First-principles data

Compound, Case, Functional, Remark, "Fermi level at the -2/-4 charge-state crossover, relative to the monolayer WSe2 VBM [eV]"
W vacancy near the interface of amorphous HfO2 on monolayer WSe2, "3.2 Å from interface 1 on the monolayer WSe2 side, 6-fold Se-coordinated site", HISS, one site in one model; the carrier is trapped on other atoms nearby; not converged with the cell's size; a broken-symmetry spin state; the same calculation in HSE06 missed its lab check, 1.05